DFT results

crystal & space group & case & experiment & method & result \\
\hline
alpha-B & R-3m & +2.4% biaxial strain in the (0001) plane, other dimensions held & unstrained B (β-rhombohedral, R-3m): band gap = 1.45 eV (indirect interband, 10B enriched, extrapolated to 0 K) & HISS & calculated E$_{gap}$ 2.76 eV \\
hexagonal AuRh & P$\bar{6}$m2 & - & - & MACE-MPA-0 (machine-learned potential) & V/N 16.0 Å3/atom \\